Computed values

DFT-PBEsol predicts that substitutional Al on the Si site (Al_{Si}) (site 3 of 4) in C3GeSi2 in P3m1, no. 156 (x_Al = 25%) (remark: doubtful) has a net μ_spin per cell of 0.186 μB and a maximum site-projected spin moment of 0.118 μB.
DFT (LDA) predicts that Al4AsP3 in R3m, no. 160 has a calculated widest band gap in the vicinity of the Fermi level of 1.216 eV and a calculated energy gap between occupied and unoccupied states of 1.216 eV.
MACE-MPA-0 (machine-learned potential) gives C4HfNbTa2 in Cmmm, no. 65 a bulk elastic modulus of 343 GPa.
DFT-r2SCAN predicts that the (110) Al2CoPtRu2 surface in P4mm, no. 99 (film 6.2 angstroms in thickness) (remark: doubtful) has an electron work function of 4.87 eV.
DFT-PBEsol predicts that the (0001) face of ecandrewsite (O3TiZn) (film 4.6 angstroms in thickness) has a calculated direct band gap of 3.182 eV. Experiment gives bulk O3TiZn (R-3) a band gap of 3.1 eV.
DFT-PBE predicts that the (010) As5Ga6P surface in Cm, no. 8 (film 18.2 angstroms in thickness) has a calculated E_g of 0.81 eV.
DFT-PBEsol predicts that cubic CrF6K2 has a total magnetic moment per atom of 0.22 μB/atom.
DFT-PBE gives CoCu in P2/m, no. 10 a mean density of states in a window of roughly ±0.2 eV centred on E_F of 0.937 states/eV per atom, an electron spin polarization in an energy window around E_F of -64.62 % and a maximum site-projected spin moment of 1.634 μB.